Compound	Space group	System	Functional	Remark	Work function φ [eV]
Al2GaV5	I4/mmm	(1 0 0) surface, 3.7 Å film	DFT-LDA	-	4.6
Sn2Pd4Ca3	C2/m	(0 1 0) surface, 9.0 Å film	DFT (PBEsol)	-	4.0
AlRuZr4C2	P-6m2	(11-20) surface, 8.1 Å film	HSE06 hybrid DFT	-	3.1
CaNiPN	P4/nmm	(100) surface, 7.2 Å film	r²SCAN+rVV10	-	3.3
HfZrCu6	R-3	(11-20) surface, 7.4 Å film	r2SCAN meta-GGA	-	4.7
La2Ni3Si2	C2/m	(001) surface, 11.9 Å film	r²SCAN+rVV10	-	3.8
V2TiHfO8	Cmmm	(1 0 0) surface, 9.7 Å film	DFT (PBEsol)	-	6.0
Cu3Ni	I4/mmm	(1 0 0) surface, 7.1 Å film	WC	-	4.7
TcSr2O4	-	thin (001)-oriented layer, about 13 Å thick	TM	-	2.0
Ni3IrB2	C2/m	(0 0 1) surface, 12.0 Å film	HSE06 hybrid DFT	-	4.6
VTiAs	P4/nmm	(1 0 0) surface, 10.6 Å film	DFT-LDA	-	4.2
ordered Ta0.5Nb0.5C	R3m	(11-20) surface, 4.6 Å film	r2SCAN meta-GGA	-	3.9
RhIn2	Fm-3m	(311) surface, 11.4 Å film	DFT-LDA	-	4.4
uranium dibismuthide (UBi2)	P4/nmm	(1 0 0) surface, 11.0 Å film	DFT-LDA	not the ground state; doubtful: the cells may differ in a second way, such as a distortion that only some of them made, so their differences needn't come from the stated change	4.1
MoTa3N4	P2/m	(1 1 0) surface, 7.5 Å film	DFT (PBEsol)	-	4.5
In2AgAu6	P42/mnm	(1 0 0) surface, 8.9 Å film	vdW-DF-cx	-	4.4
Pd2GdSi	Pnma	(1 0 0) surface, 11.0 Å film	DFT (PBEsol)	-	4.5
oP10-chromium tetraboride	-	(0 0 1) surface, 8.5 Å film	DFT (PBEsol)	-	4.8
Ru2CeP2	I4/mmm	(1 0 0) surface, 4.0 Å film	r²SCAN+SOC	-	4.1
Sc6RuGe2	P-62m	(10-10) surface, 18.7 Å film	N12	-	2.7
SnNbY	P4/nmm	(1 0 0) surface, 10.4 Å film	r2SCAN meta-GGA	-	3.8
Ti2CO	-	thin (110)-oriented layer, about 8 Å thick, with Ni for the outermost Ti	HSE06 hybrid DFT	-	5.4
paolovite (SnPd2)	-	(0 1 0) surface, 8.7 Å film	DFT (PBEsol)	-	4.7
Ag3Rh2Mg4	P-3m1	(10-10) surface, 15.4 Å film	DFT-LDA	-	3.9
In3Sc2Ca	P4/mmm	(1 1 0) surface, 10.1 Å film	r2SCAN meta-GGA	-	3.6
ZnNi2Y3	P4/mmm	(1 0 1) surface, 9.7 Å film	HSE06 hybrid DFT	-	3.4
Ni5CoRh4	C2/m	(1 0 0) surface, 6.4 Å film	r²SCAN+rVV10	-	4.7
WOF3	Cmcm	2D sheet, 2 layers	r²SCAN+SOC	-	5.6
Mg5AgIn4	P4/mmm	(110) surface, 4.6 Å film	r2SCAN meta-GGA	doubtful	3.9
In2AgBa2	C2/m	(0 1 0) surface, 5.2 Å film	HSE06 hybrid DFT	-	2.4
Ba2As	-	thin (100)-oriented layer, about 10 Å thick	HSE06 hybrid DFT	doubtful: this k-mesh is coarse for a metal	2.1
RuNi2Cu	R3m	(11-20) surface, 5.1 Å film	GAM	-	4.3